## intermediate in the aqueous cleavage of the Ge-H bond of Ge(SiH3)2F-H (a cluster model of SiGe) by F⁻, 3 further explicit waters, etchant at 1 mol/L, associative path; at this point: adduct
ωB97M-V/SMD//B3LYP-D4 results
Ge-H Wiberg bond order (bond to the leaving group): 0.95
intrinsic atomic orbital charge on the central Ge: 0.49 e
intrinsic atomic orbital charge on the leaving H: -0.08 e
Ge-O Wiberg bond order (new bond): 0.52

## second transition state in the aqueous oxidation of the Ge-H bond of Ge(SiH3)F2-H (a cluster model of SiGe) by H2O2, 3 further explicit waters, etchant at 1 mol/L, multistep oxidation; at this point: H-O forms, Ge-H breaks and O-O breaks
ωB97M-V/SMD//B3LYP-D4 results
remark: probably too high, as this functional overestimates saddles with a long O-O bond
Ge-H Wiberg bond order (bond to the leaving group): 0.63
intrinsic atomic orbital charge on the central Ge: 1.17 e
intrinsic atomic orbital charge on the leaving H: -0.03 e

## transition state in the aqueous cleavage of the Ge-H bond of Ge(GeH3)2(SiH3)-H (a cluster model of SiGe) by HF2⁻, 3 further explicit waters, etchant at 1 mol/L, direct path with no adduct; at this point: Ge-F forms, Ge-H breaks and H transfer
ωB97M-V/SMD//B3LYP-D4 results
Ge-H Wiberg bond order (bond to the leaving group): 0.35
intrinsic atomic orbital charge on the central Ge: 0.28 e
intrinsic atomic orbital charge on the leaving H: -0.27 e
Ge-F Wiberg bond order (forming bond): 0.34

## the intermediate in the aqueous cleavage of the Ge-H bond of Ge(SiH3)F2-H (a cluster model of SiGe) by water, 3 further explicit waters, in pure water, associative path; at this point: adduct
ωB97M-V/SMD//B3LYP-D4 results
Ge-H Wiberg bond order (bond to the leaving group): 0.90
intrinsic atomic orbital charge on the central Ge: 1.09 e
intrinsic atomic orbital charge on the leaving H: -0.12 e
Ge-O Wiberg bond order (new bond): 0.65